Simulation summary

When Si migration along the O–C–O pathway (C substituted for Si⁴⁺) at the Si(110)/SiO2 interface (model B, around site 1, Si–O–Si angles of 123° and 124°) is calculated with r²SCAN (VASP, relaxed, arrangements: 3), the energy of formation relative to the atom in the silicon crystal is 2.03 eV and the total-energy change for the migration step is -0.446 eV. When N hopping along O-Si⁴⁺-S(for O) in amorphous SiO2, model A (around 79: Si-O-Si 137° and 138°) at -3.0% strain is calculated with HSE06, the energy of formation relative to the atom in the silicon crystal is 2.90 eV, the total-energy change for the migration step is -1.79 eV and the activation barrier E_a for the diffusion jump is 1.54 eV. We ran HSE06 (VASP, on relaxed structures) on C migration along Si¹⁺–O–Si⁴⁺ at the Si(110)/SiO2 interface (model A, crossing 8, Si–O–Si angle 135°) and found that its energy of formation relative to the atom in the silicon crystal is 2.80 eV and its total-energy change for the migration step is 1.54 eV. We ran PET-MAD (a learned potential) on As migration along Ge–O–Si⁴⁺ (Ge substituting for Si²⁺) at the Si(111)/SiO2 interface under -5.0% strain (model A, across bridge 5, Si–O–Si angle 130°) and found that its energy of formation relative to the atom in the silicon crystal is 3.38 eV and its total-energy change for the migration step is 0.894 eV. We ran HSE06 on the Rb jump along Si(0)-Si(2+)-O in model A of the SiO2/Si(001) interface (entry 12, with Si-Si bond length 2.33 Å and Si-O-Si bond angle 138°) and found that its energy of formation relative to the atom in the silicon crystal is -3.37 eV and its activation barrier E_a for the diffusion jump is 0.0690 eV. When the Si⁰–Si²⁺–O pathway for silicon migration in model D of the Si(110)–SiO2 interface (case 25: r_Si–Si = 2.35 Å, θ_Si–O–Si = 134°) is calculated with HSE06 (VASP, on relaxed structures), the energy of formation relative to the atom in the silicon crystal is 2.60 eV and the activation barrier E_a for the diffusion jump is 1.23 eV. We ran PET-MAD (a learned potential) on Si hopping along Si⁰-Pb(for Si¹⁺)-O at a Si(110)/SiO2 interface, model A (entry 28: Si-Si 2.37 Å, Si-O-Si 143°) at -0.1% strain and found that its energy of formation relative to the atom in the silicon crystal is 0.657 eV and its total-energy change for the migration step is 1.49 eV. When the Bi jump along Si(0)-Si(2+)-O in model A of the SiO2/Si(111) interface (entry 8, with Si-Si bond length 2.41 Å and Si-O-Si bond angle 130°) is calculated with PET-MAD (a learned potential), the energy of formation relative to the atom in the silicon crystal is 1.83 eV and the total-energy change for the migration step is 0.182 eV. When the O–Al_Si–O hop of Tl at a roughened Si(001)/SiO2 interface (Al at the Si⁴⁺ position, around 19, θ(Si–O–Si) = 142° and 132°) is calculated with PET-MAD (a learned potential), the energy of formation relative to the atom in the silicon crystal is -2.82 eV and the activation barrier E_a for the diffusion jump is 0.0873 eV. We ran HSE06 on C hopping along O-Si⁴⁺-NH(for O) at a thick Si(001)/SiO2 interface, model A (around 18: Si-O-Si 136° and 129°) at +6.0% strain and found that its energy of formation relative to the atom in the silicon crystal is 3.95 eV and its activation barrier E_a for the diffusion jump is 2.60 eV. We ran PET-MAD (a learned potential, repeats: 2x2x1) on Ge migration along O-Ge-O (Ge replacing Si⁴⁺) at the Si(001)/SiO2 interface under +1.0% strain (model A, around site 1, Si-O-Si angles 118° and 132°) and found that its energy of formation relative to the atom in the silicon crystal is 3.04 eV and its total-energy change for the migration step is -0.643 eV. We ran PET-MAD (a learned potential) on Be hopping along O-Si⁴⁺-O in amorphous SiO2, model E (around 141: Si-O-Si 164° and 120°) and found that its energy of formation relative to the atom in the silicon crystal is 1.69 eV and its activation barrier E_a for the diffusion jump is 0.255 eV. When P hopping along Si⁰-Si²⁺-O at a Si(110)/SiO2 interface, model E (entry 30: Si-Si 2.35 Å, Si-O-Si 138°) is calculated with PET-MAD (a learned potential), the energy of formation relative to the atom in the silicon crystal is 2.70 eV and the total-energy change for the migration step is 0.106 eV. We ran r²SCAN (VASP, on a learned potential's structure) on S hopping along O-Si⁴⁺-O in amorphous SiO2, model C (around 144: Si-O-Si 165° and 142°) at -3.0% strain and found that its energy of formation relative to the atom in the silicon crystal is 2.70 eV and its total-energy change for the migration step is -0.955 eV. When the Pb jump along Si(0)–Ge–O with Ge substituted for Si(III) at the SiO2/Si(001) interface (model A, entry 1, r(Si–Si) = 2.39 Å, θ(Si–O–Si) = 118°, strain ε = +2.5%) is calculated with r²SCAN (CP2K, on a learned potential's structure), the energy of formation relative to the atom in the silicon crystal is 2.46 eV and the total-energy change for the migration step is -0.964 eV. When Al migration along Si³⁺–O–Si³⁺ at the Si(110)/SiO2 interface (model E, across site 21, ∠Si–O–Si = 139°) is calculated with PET-MAD (a learned potential), the energy of formation relative to the atom in the silicon crystal is 2.34 eV and the total-energy change for the migration step is -0.279 eV. We ran PET-MAD (a learned potential) on Si hopping along O-Si⁴⁺-CH2(for O) at a thick Si(001)/SiO2 interface, model A (around 18: Si-O-Si 136° and 129°) at +0.7% strain and found that its energy of formation relative to the atom in the silicon crystal is 4.38 eV and its activation barrier E_a for the diffusion jump is 1.28 eV. We ran PET-MAD (a learned potential) on C hopping along CH2(for O)-Ge(for Si⁴⁺)-O at a Si(110)/SiO2 interface, model D (around 18: Si-O-Si 130° and 127°) and found that its energy of formation relative to the atom in the silicon crystal is -0.0255 eV and its total-energy change for the migration step is 4.24 eV. When O hopping along Si²⁺-CH2(for O)-Si²⁺ at a Si(001)/SiO2 interface, model A (across 10: Si-O-Si 139°) is calculated with PET-MAD (a learned potential), the energy of formation relative to the atom in the silicon crystal is 0.97 eV and the activation barrier E_a for the diffusion jump is 1.07 eV. We ran PET-MAD (a learned potential) on Pb diffusion via the O–Si⁴⁺–O path around site 28 (∠Si–O–Si = 143° and 150°) in Si(110)/SiO2 interface model A at a strain of +5.0% and found that its energy of formation relative to the atom in the silicon crystal is 1.71 eV and its total-energy change for the migration step is 1.53 eV. We ran PET-MAD (a learned potential) on Si hopping along Sn(for Si³⁺)-O-Si⁴⁺ at a Si(110)/SiO2 interface, model D (across 28: Si-O-Si 158°) and found that its energy of formation relative to the atom in the silicon crystal is 3.47 eV and its total-energy change for the migration step is 0.544 eV. We ran PET-MAD (a learned potential) on As hopping along CH2(for O)-Si⁴⁺-NH(for O) at a Si(111)/SiO2 interface, model D (around 27: Si-O-Si 148° and 131°) and found that its energy of formation relative to the atom in the silicon crystal is 4.00 eV and its total-energy change for the migration step is 1.03 eV. We ran HSE06 (CP2K, on relaxed structures, arrangements: 3) on Si hopping along Si⁰-Ge(for Si³⁺)-O at a Si(001)/SiO2 interface, model A (entry 1: Si-Si 2.39 Å, Si-O-Si 118°) and found that its energy of formation relative to the atom in the silicon crystal is 3.62 eV and its total-energy change for the migration step is -0.609 eV. We ran PET-MAD (a learned potential) on As hopping along O-Hf(for Si⁴⁺)-O at a Si(111)/SiO2 interface, model D (around 24: Si-O-Si 145° and 134°) and found that its energy of formation relative to the atom in the silicon crystal is 3.50 eV and its total-energy change for the migration step is -0.252 eV. When the B diffusion hop via Se_O–Si⁴⁺–O in Si(111)/SiO2 interface model D (around site 27, ∠Si–O–Si = 148° and 131°) is calculated with PET-MAD (a learned potential), the energy of formation relative to the atom in the silicon crystal is 2.17 eV and the total-energy change for the migration step is -0.183 eV. When N diffusion via the O–Si⁴⁺–O path around site 29 (∠Si–O–Si = 143° and 157°) in Si(110)/SiO2 interface model A at a strain of -1.2% is calculated with r²SCAN (VASP, on a learned potential's structure, mesh: 2), the energy of formation relative to the atom in the silicon crystal is 3.66 eV and the total-energy change for the migration step is 0.531 eV. We ran PET-MAD (a learned potential) on Ar diffusion via the O–Si⁴⁺–O path around site 5 (∠Si–O–Si = 124° and 117°) in Si(111)/SiO2 interface model A at a strain of -2.4% and found that its energy of formation relative to the atom in the silicon crystal is -5.54 eV and its total-energy change for the migration step is -0.977 eV. We ran PET-MAD (a learned potential) on an atom of lithium moving across linkage 15 (Si²⁺-O-Si⁴⁺, bond angle of 142 degrees) in model A of the interface between Si(001) and SiO2 and found that its energy of formation relative to the atom in the silicon crystal is -0.0677 eV and its activation barrier E_a for the diffusion jump is 0 eV. When hydrogen migrating across the O–Si(IV)–O unit around site 16 at a thick interface between Si(001) and SiO2 (model D, 131° and 139° Si–O–Si bridges) is calculated with r²SCAN (CP2K, relaxed, mesh: 4), the energy of formation relative to the atom in the silicon crystal is 0.174 eV and the activation barrier E_a for the diffusion jump is 1.08 eV. We ran HSE06 on P hopping along Si²⁺-NH(for O)-Si⁴⁺ at a rough Si(001)/SiO2 interface (across 6: Si-O-Si 132°) and found that its energy of formation relative to the atom in the silicon crystal is 1.91 eV, its total-energy change for the migration step is 0.554 eV and its activation barrier E_a for the diffusion jump is 1.68 eV. When O hopping along Ge(for Si³⁺)-CH2(for O)-Ge(for Si⁴⁺) at a Si(001)/SiO2 interface, model A (across 1: Si-O-Si 118°) is calculated with PET-MAD (a learned potential), the energy of formation relative to the atom in the silicon crystal is 1.61 eV and the activation barrier E_a for the diffusion jump is 1.86 eV. We ran PET-MAD (a learned potential) on an elementary Sb diffusion step along Si⁰→Si²⁺→O at a thick interface of SiO2 with (001)-oriented silicon (model C, entry 30, 2.33 Å Si–Si bond, 141° Si–O–Si angle) and found that its energy of formation relative to the atom in the silicon crystal is 3.59 eV and its total-energy change for the migration step is -0.935 eV.